Simulation summary

[r2SCAN meta-GGA] Co1 Ti2 (Fm3̄m): DOS near EF (about ±0.2 eV) = 0.913 states/eV per atom
[GGA-PBE] Lu2WTe6 (R-3), at 1.5 GPa: DOS near EF (about ±0.2 eV) = 0.601 states/eV per atom
[GGA-PBE] Cu2 Hg1 O4 Sn1 (I4̄2m): DOS near EF (about ±0.2 eV) = 0.481 states/eV per atom, spin polarization around the Fermi energy = -39.57 %, largest atomic spin magnetic moment = 0.104 μB
[SCAN] Br2 In1 P2 V1 (P6̄m2), (0001)-plane biaxial strain: +1%, cell clamped out of plane: DOS near EF (about ±0.2 eV) = 0.549 states/eV per atom
[PW91] I3 N3 Ni2 Sc2 (P6̄m2): DOS near EF (about ±0.2 eV) = 0.317 states/eV per atom
[rev-vdW-DF2] TaNb4N5 (Cm), -3% biaxial strain in the (001) plane: DOS near EF (about ±0.2 eV) = 0.107 states/eV per atom
[DFT-LDA] LiAu6Cd (P4/mmm): DOS near EF (about ±0.2 eV) = 0.292 states/eV per atom
[LAK] C1 Fe3 Hg1 (Pm3̄m): DOS near EF (about ±0.2 eV) = 0.631 states/eV per atom, spin polarization around the Fermi energy = -50.86 %, largest atomic spin magnetic moment = 2.980 μB
[LAK] Ni2 Sn1 (P6₃/mmc), under 10 GPa: DOS near EF (about ±0.2 eV) = 0.559 states/eV per atom
[PW91] MnCd2ZnO4 (P3m1): DOS near EF (about ±0.2 eV) = 0.087 states/eV per atom, spin polarization around the Fermi energy = 57.67 %, largest atomic spin magnetic moment = 4.152 μB
[GGA-PBE] Hf1 N5 Ti4 (R3̄m), (0001)-plane biaxial strain: +2%, cell clamped out of plane: DOS near EF (about ±0.2 eV) = 0.429 states/eV per atom
[DFT-LDA] Nb1 O4 W1 (Cmmm), -0.8% (100) biaxial strain: DOS near EF (about ±0.2 eV) = 0.456 states/eV per atom, strain energy per atom = 3.457 meV atom⁻¹, mean in-plane normal stress in the tension-positive convention = -5.837 GPa
[AM05] Ge1 Ir4 Si3 (Pm): DOS near EF (about ±0.2 eV) = 0.479 states/eV per atom
[GGA-PBE] Cl1 Cu1 Mg1 P1 (Pmm2), +0.75% axial strain in the [100] direction: DOS near EF (about ±0.2 eV) = 0.263 states/eV per atom, mean Fermi speed = 4.648 10⁵ m/s, strain energy per atom = 0.151 meV atom⁻¹, uniaxial stress σ (positive in tension) = 0.374 GPa
[GGA-PBEsol] Co1 Rh1 (P4/mmm), under 12 GPa: DOS near EF (about ±0.2 eV) = 1.206 states/eV per atom, spin polarization around the Fermi energy = -26.02 %, largest atomic spin magnetic moment = 1.734 μB
[DFT-LDA] Ti₂CGa MAX phase: DOS near EF (about ±0.2 eV) = 0.350 states/eV per atom
[LAK] N2 Nb1 Zr1 (R3̄m): DOS near EF (about ±0.2 eV) = 0.355 states/eV per atom, mean Fermi speed = 8.324 10⁵ m/s
[r2SCAN meta-GGA] Mo1 Ni1 Se6 Sr2 (Fm3̄m): DOS near EF (about ±0.2 eV) = 0.481 states/eV per atom, spin polarization around the Fermi energy = 31.09 %, largest atomic spin magnetic moment = 1.587 μB
[WC] SiGe (I-4m2): DOS near EF (about ±0.2 eV) = 0.371 states/eV per atom, mean Fermi speed = 13.39 10⁵ m/s
[r2SCAN meta-GGA] Ag1 Nb1 (P4/nmm), -0.5% (001) biaxial strain: DOS near EF (about ±0.2 eV) = 0.739 states/eV per atom, mean Fermi speed = 4.254 10⁵ m/s, strain energy per atom = 0.603 meV atom⁻¹, mean in-plane normal stress in the tension-positive convention = -1.136 GPa
[r2SCAN meta-GGA] C2 Nb1 Ta1 (R3̄m), uniaxially strained by +2.25% along [0001], zero transverse strain: DOS near EF (about ±0.2 eV) = 0.334 states/eV per atom, mean Fermi speed = 7.567 10⁵ m/s, strain energy per atom = 9.719 meV atom⁻¹, uniaxial stress σ (positive in tension) = 12.23 GPa
[r2SCAN+rVV10] Ga1 Ge2 Sb1 Te5 (P3m1), +3% (0001) biaxial strain (remark: doubtful): DOS near EF (about ±0.2 eV) = 0.147 states/eV per atom
[r2SCAN+rVV10] S2 Se2 Sn1 V1 (P3m1), +1.6% (0001) biaxial strain: DOS near EF (about ±0.2 eV) = 0.358 states/eV per atom, spin polarization around the Fermi energy = 79.58 %, largest atomic spin magnetic moment = 1.438 μB
[GGA-PBE] BaHf3O6 (P4/mmm), on the lattice of BaTi3O6: DOS near EF (about ±0.2 eV) = 0.459 states/eV per atom